Calculated properties

SrIn4Bi2 in C2/m, no. 12 by PET-OMAD-S (machine-learned potential) => volume 28.5 Å³ per atom
BeZnGe2As4 in I-4, no. 82, -0.5% uniaxial strain along [110] by GGA-PBEsol => volume 20.9 Å³ per atom